DFT results

| Crystal | System | Functional | Remark | Initial-state chemical shift of the Zn 1s binding energy from its mean in the defect-free film [eV] | Zn 1s binding energy shift in the initial-state approximation, relative to the same atom without the defect [eV] |
|---|---|---|---|---|---|
| low-density amorphous structure of InGaZnO$_{4}$ at 4.75 grams per cubic centimetre | Zn atom (bonded to 4 O; 3.16 Å from the defect) at an O vacancy holding one H (charge +1; as H on metal; the missing O was bonded to 2 Ga and 1 Zn; nearest metals Zn at 2.0 Å, Ga at 2.5 Å, Ga at 3.3 Å, In at 3.6 Å and In at 3.7 Å) | r2SCAN | not checked against measurements; a learned potential made the glass; includes a lasting rearrangement of the glass; without the cell's charged background, about 0.2 eV higher per unit of positive charge; with the core hole its sign may differ | -0.32 | 0.30 |
| amorphous In-Ga-Zn oxide (In:Ga:Zn = 1:3:6) | Zn atom (bonded to 5 O; 3.29 Å from the defect) at an O vacancy holding one H (charge +1; as H on metal; the missing O was bonded to 1 In, 1 Ga and 1 Zn; nearest metals Ga at 2.0 Å, Zn at 2.3 Å, In at 2.7 Å, Zn at 3.3 Å and Zn at 3.5 Å) | r2SCAN | not checked against measurements; a learned potential made the glass; includes a lasting rearrangement of the glass; without the cell's charged background, about 0.2 eV higher per unit of positive charge; with the core hole its sign may differ | 0.00 | -0.09 |
| amorphous In-Zn-O with In:Zn = 1:3 | Zn atom (with a share of the trapped electrons; neighbours O at 1.95 and 1.96 Å; nearest metal In at 2.72 Å; 1.53 Å from the defect) at an O vacancy holding one H (charge -1; as H on metal; the missing O was bonded to 1 In and 3 Zn; nearest metals Zn at 1.5 Å, Zn at 2.0 Å, Zn at 2.1 Å, In at 2.1 Å and In at 3.5 Å) | r2SCAN | not checked against measurements; a learned potential made the glass; it may ionize in a larger cell; metals trap two of the electrons, and in HSE06 such forms are almost never as stable as charge +1; without the cell's charged background, about 0.2 eV higher per unit of positive charge; with the core hole its sign may differ | 1.14 | 0.50 |
| amorphous indium gallium zinc oxide with an atomic ratio of In:Ga:Zn = 4:2:3 | Zn atom (bonded to 4 O; 2.39 Å from the defect) at interstitial H (charge +1; as a hydroxyl; nearest metals Ga at 2.3 Å, Zn at 2.4 Å, Ga at 2.8 Å, In at 3.1 Å and Zn at 3.2 Å) | r2SCAN | not checked against measurements; a learned potential made the glass; without the cell's charged background, about 0.2 eV higher per unit of positive charge; with the core hole its sign may differ | 0.25 | 0.16 |
| amorphous indium gallium zinc oxide with an atomic ratio of In:Ga:Zn = 1:1:4 | Zn atom (bonded to 5 O; 3.52 Å from the defect) at an O vacancy holding one H (charge +1; as H on metal; the missing O was bonded to 1 In, 1 Ga and 1 Zn; nearest metals In at 1.8 Å, Zn at 2.5 Å, Ga at 2.6 Å, In at 3.2 Å and Zn at 3.4 Å) | r2SCAN | not checked against measurements; a learned potential made the glass; without the cell's charged background, about 0.2 eV higher per unit of positive charge; with the core hole its sign may differ | -0.02 | 0.07 |
| amorphous Ga-Zn-O with Ga:Zn = 1:5 | Zn atom (bonded to 4 O; to 5 O without the defect; 3.99 Å from the defect) at an O vacancy (charge +2; the missing O was bonded to 4 Zn; nearest metals Zn at 1.9 Å, Zn at 2.4 Å, Zn at 2.7 Å, Zn at 2.8 Å and Ga at 3.1 Å) | r2SCAN | not checked against measurements; a learned potential made the glass; includes a lasting rearrangement of the glass; without the cell's charged background, about 0.2 eV higher per unit of positive charge; with the core hole its sign may differ | 0.31 | 0.44 |
| amorphous In-Zn-O with In:Zn = 1:1 | Zn atom (bonded to 4 O; 2.80 Å from the defect) at interstitial H (charge -1; as H on metal; nearest metals In at 1.8 Å, Zn at 1.9 Å, In at 2.5 Å, In at 2.8 Å and Zn at 2.8 Å) | r2SCAN | not checked against measurements; a learned potential made the glass; usually not the lowest form at this charge; without the cell's charged background, about 0.2 eV higher per unit of positive charge; with the core hole its sign may differ | -0.17 | 0.09 |
| amorphous indium gallium zinc oxide with an atomic ratio of In:Ga:Zn = 1:1:2 | Zn atom (bonded to 4 O; 3.30 Å from the defect) at an O vacancy holding one H (charge -1; as H on metal; the missing O was bonded to 2 In and 2 Zn; nearest metals In at 1.7 Å, Zn at 1.9 Å, Zn at 2.0 Å, Zn at 2.6 Å and Zn at 3.3 Å) | r2SCAN | not checked against measurements; a learned potential made the glass; it may ionize in a larger cell; metals trap two of the electrons, and in HSE06 such forms are almost never as stable as charge +1; includes a lasting rearrangement of the glass; without the cell's charged background, about 0.2 eV higher per unit of positive charge; with the core hole its sign may differ | 0.14 | -0.22 |
| amorphous Ga-Zn oxide (Ga:Zn = 1:2) | Zn atom (bonded to 4 O; 2.63 Å from the defect) at an O vacancy holding two H (charge 0; as two H on metals; the missing O was bonded to 1 Ga and 3 Zn; nearest metals Zn at 1.6 Å, Ga at 1.9 Å, Zn at 1.9 Å, Zn at 3.0 Å and Zn at 3.2 Å) | r2SCAN | not checked against measurements; a learned potential made the glass; with the core hole its sign may differ | -0.14 | -0.10 |
| amorphous In-Zn oxide (In:Zn = 1:5) | Zn atom (bonded to 4 O; 3.84 Å from the defect) at interstitial H (charge +1; as a hydroxyl; nearest metals Zn at 2.4 Å, Zn at 2.5 Å, Zn at 2.5 Å, Zn at 2.6 Å and Zn at 2.7 Å) | r2SCAN | not checked against measurements; a learned potential made the glass; includes a lasting rearrangement of the glass; without the cell's charged background, about 0.2 eV higher per unit of positive charge; with the core hole its sign may differ | 0.24 | -0.03 |
| amorphous In-Ga-Zn oxide (In:Ga:Zn = 2:1:3) | Zn atom (bonded to 5 O; to 4 O without the defect; 3.16 Å from the defect) at an O vacancy holding one H (charge -1; as H on metal; the missing O was bonded to 2 In and 2 Zn; nearest metals Zn at 1.9 Å, In at 1.9 Å, Zn at 2.3 Å, In at 2.6 Å and Zn at 3.7 Å) | r2SCAN | not checked against measurements; a learned potential made the glass; it may ionize in a larger cell; metals trap two of the electrons, and in HSE06 such forms are almost never as stable as charge +1; without the cell's charged background, about 0.2 eV higher per unit of positive charge; with the core hole its sign may differ | -0.27 | 0.04 |
| amorphous indium gallium zinc oxide with an atomic ratio of In:Ga:Zn = 2:1:2 | Zn atom (bonded to 4 O; 3.38 Å from the defect) at an O vacancy holding one H (charge -1; as H on metal; the missing O was bonded to 3 In and 1 Ga; nearest metals Ga at 1.6 Å, In at 2.2 Å, In at 2.4 Å, In at 2.5 Å and Ga at 3.4 Å) | r2SCAN | not checked against measurements; a learned potential made the glass; the structure isn't a minimum in HSE06; it may ionize in a larger cell; metals trap two of the electrons, and in HSE06 such forms are almost never as stable as charge +1; without the cell's charged background, about 0.2 eV higher per unit of positive charge; with the core hole its sign may differ | -0.19 | -0.45 |
| amorphous indium gallium zinc oxide with an atomic ratio of In:Ga:Zn = 5:1:6 | Zn atom (bonded to 5 O; 2.77 Å from the defect) at interstitial H (charge +1; as a hydroxyl; nearest metals Zn at 2.4 Å, Zn at 2.4 Å, In at 2.5 Å, Zn at 2.8 Å and In at 2.9 Å) | r2SCAN | not checked against measurements; a learned potential made the glass; without the cell's charged background, about 0.2 eV higher per unit of positive charge; with the core hole its sign may differ | 0.28 | 0.18 |
| amorphous indium gallium zinc oxide with an atomic ratio of In:Ga:Zn = 3:1:2 | Zn atom (bonded to 4 O; 3.96 Å from the defect) at an O vacancy holding one H (charge -1; as H on metal; the missing O was bonded to 2 In and 2 Zn; nearest metals In at 1.3 Å, In at 1.7 Å, In at 2.8 Å, Zn at 3.8 Å and Ga at 3.8 Å) | r2SCAN | not checked against measurements; a learned potential made the glass; metals trap two of the electrons, and in HSE06 such forms are almost never as stable as charge +1; without the cell's charged background, about 0.2 eV higher per unit of positive charge; with the core hole its sign may differ | 0.15 | -0.53 |
| amorphous In-Zn-O with In:Zn = 2:1 | Zn atom (bonded to 4 O; 1.99 Å from the defect) at an O vacancy (charge +2; the missing O was bonded to 1 In and 3 Zn; nearest metals Zn at 2.0 Å, Zn at 2.0 Å, Zn at 2.3 Å, In at 2.7 Å and In at 3.3 Å) | r2SCAN | not checked against measurements; a learned potential made the glass; without the cell's charged background, about 0.2 eV higher per unit of positive charge; with the core hole its sign may differ | 0.20 | 0.26 |
| amorphous In-Zn oxide (In:Zn = 1:2) | Zn atom (bonded to 4 O; 3.68 Å from the defect) at interstitial H (charge -1; as a hydroxyl; nearest metals Zn at 2.3 Å, Zn at 2.4 Å, Zn at 2.5 Å, In at 2.8 Å and Zn at 3.0 Å) | r2SCAN | not checked against measurements; a learned potential made the glass; metals trap two of the electrons, and in HSE06 such forms are almost never as stable as charge +1; without the cell's charged background, about 0.2 eV higher per unit of positive charge; with the core hole its sign may differ | 0.02 | 0.02 |